Computed values

| compound | symmetry | system | theory | remark | result |
|---|---|---|---|---|---|
| titanium indium sulfide Ti₂InS | R3m | (112̄0) facet, t_film = 8.4 Å | HSE06 | - | computed band gap 0.00 eV |
| CuNb₂CS₂ | P3m1 | Sn_Nb center (3-fold site), 1 out of 8 | BEEF-vdW | doubtful: it includes the strain energy of another functional's geometry | substitution energy 4.79 eV |
| Au₇Cu₂ intermetallic | P6̄2m | (101̄0) facet, t_film = 6.7 Å | HSE06 | doubtful | work function 5.10 eV |
| Hf3ZrC4 | P4/mmm | (110) surface, 9.2 Å film | r²SCAN+rVV10+SOC | - | work function 4.06 eV |
| SrCa2Mg2Ga2 | R-3m | (11-20) surface, 12.1 Å film | HSE06 | - | work function 3.40 eV |
| nickel cadmium fluoride NiCdF₆ | R3̄ | neutral V_Ni center, simulation box of 32 atoms | PBEsol | - | net spin moment of the cell 4 μB; largest spin moment on one atom 0.715 μB |
| barium palladium aluminum antimonide Ba₂Pd₆AlSb | R3̄m | (112̄0) facet, t_film = 10.3 Å | r²SCAN | doubtful: the cell's symmetry or starting geometry may have kept it from a lower structure | surface energy 0.88 J/m² |
| MgHg2STe2 | Cm | P substituting for Te (next to 3 Hg and 1 Mg), 1 in 12 | HSE06 | - | computed widest gap near the Fermi level 0.784 eV; computed gap between filled and empty levels 0.000 eV |
| ordered In₀.₂₅Ga₀.₇₅P₀.₇₅Sb₀.₂₅ | Pm | - | HSE06 | - | formation energy -0.32 eV per atom |
| Si₂GeO₆ | Ima2 | - | r²SCAN | - | formation energy -2.61 eV per atom |
| Ga₁₄Se₇Bi₂Te₁₂ | P1 | close dopant pair | B3LYP | - | computed gap between filled and empty levels 0.703 eV |
| Ba₂SiO₂S₂ | P2₁/m | - | HSE12s | - | computed band gap 4.49 eV |
| ordered Sn₃Te₁.₅Se₀.₅S₂ | P1 | - | PET-OMat-S (machine-learned potential) | - | bulk modulus 24 GPa |
| niobium zinc aluminum carbide Nb₄ZnAlC₂ | P6̄m2 | neutral Zn_C center, simulation box of 32 atoms | r²SCAN+SOC | - | density of states within about 0.4 eV of the Fermi level 0.429 states/eV per atom |
| WPd₅Cu₄ intermetallic | P4/mmm | (101) facet, t_film = 11.0 Å | HISS | - | density of states within about 0.2 eV of the Fermi level 0.295 states/eV per atom |
| WMg₂TeO₈ | P2 | - | BEEF-vdW | doubtful: it includes the strain energy of another functional's geometry | energy of mixing from MgWO4 and MgTeO4 in the P2/c structure -3.043 meV/atom |